Ba₅Sn₄ (space group C2/m) by r²SCAN → elastic constant C46 -0.8 GPa
pyrochlore thulium dititanate by r²SCAN → elastic constant C11 384 GPa, elastic constant C12 126 GPa, elastic constant C44 106 GPa
Y₆TeSe₅ (space group C2/m) by r2SCAN+rVV10 → elastic constant C44 64.0 GPa, elastic constant C55 63.7 GPa, elastic constant C66 38.0 GPa, elastic constant C15 -32.6 GPa, elastic constant C25 34.2 GPa, elastic constant C35 1.2 GPa
C12H8MnN2O4 (space group C2/c) by r2SCAN+rVV10 → elastic constant C44 0.8 GPa, elastic constant C55 22.7 GPa, elastic constant C66 16.3 GPa, elastic constant C15 5.8 GPa, elastic constant C25 -2.3 GPa, elastic constant C35 15.3 GPa
LiEu4(CN2)3I3 (space group P63/mmc) by r²SCAN → elastic constant C11 82.3 GPa, elastic constant C12 42.9 GPa, elastic constant C13 27.7 GPa, elastic constant C33 65.8 GPa, elastic constant C44 12.6 GPa
Cu₂ZnSnSeS₃ (space group P1) by r²SCAN → elastic constant C44 42.9 GPa, elastic constant C55 43.6 GPa, elastic constant C66 42.6 GPa, elastic constant C14 0.1 GPa, elastic constant C15 -0.9 GPa, elastic constant C16 0.6 GPa
Mg₂ScO₂(BO₃) (space group Pbam) by r²SCAN → elastic constant C44 54.1 GPa, elastic constant C55 70.9 GPa, elastic constant C66 123 GPa
Cu₃Ag (space group C2/m) by r²SCAN → elastic constant C44 60.0 GPa, elastic constant C55 49.4 GPa, elastic constant C66 53.9 GPa, elastic constant C15 30.7 GPa, elastic constant C25 -6.7 GPa, elastic constant C35 -25.5 GPa
FeC₄PH₁₂Br₄ (space group F4̄3m) by r2SCAN+rVV10 → elastic constant C11 16.2 GPa, elastic constant C12 5.0 GPa, elastic constant C44 4.7 GPa
caesium hexahydroperoxostannate (space group P3̄) by r2SCAN+rVV10 → elastic constant C11 42.7 GPa, elastic constant C12 17.5 GPa, elastic constant C13 19.7 GPa, elastic constant C33 75.7 GPa, elastic constant C44 14.4 GPa, elastic constant C14 0.6 GPa
Sr₃Rh₂ (space group Cmmm) by r²SCAN → elastic constant C44 20.8 GPa, elastic constant C55 14.8 GPa, elastic constant C66 17.3 GPa
Ni5S8 (space group F-43m) by r²SCAN → elastic constant C11 136 GPa, elastic constant C12 64.7 GPa, elastic constant C44 39.4 GPa
NaTc₁₂Br₂₅ (space group P1̄) by r2SCAN+rVV10 → elastic constant C11 29.7 GPa, elastic constant C12 7.4 GPa, elastic constant C13 8.8 GPa, elastic constant C22 29.0 GPa, elastic constant C23 13.9 GPa, elastic constant C33 21.3 GPa
Sc6Pt5 (space group Immm) by r²SCAN → elastic constant C11 181 GPa, elastic constant C12 112 GPa, elastic constant C13 77.3 GPa, elastic constant C22 187 GPa, elastic constant C23 110 GPa, elastic constant C33 172 GPa
CaHf2Rh3 (space group P4/mmm) by r²SCAN → elastic constant C11 211 GPa, elastic constant C12 93.7 GPa, elastic constant C13 79.2 GPa, elastic constant C33 171 GPa, elastic constant C44 43.5 GPa, elastic constant C66 54.7 GPa
Ca₂PtAuN (space group P4/mmm) by r²SCAN → elastic constant C11 127 GPa, elastic constant C12 30.3 GPa, elastic constant C13 60.0 GPa, elastic constant C33 292 GPa, elastic constant C44 31.2 GPa, elastic constant C66 31.9 GPa